{"formula": "In2PAs(11-20) slab", "sg": "P3m1, trigonal", "case": "8.4 Å film", "xc": "optB88-vdW", "calculated minimum direct band gap [eV]": 1.163}
{"formula": "CoNiGe4", "sg": "R-3m, rhombohedral", "case": "neutral V_Co, 24-atom cell, from the pure elements", "xc": "PET-OMat-S (machine-learned potential)", "formation energy E_f [eV]": 1.4}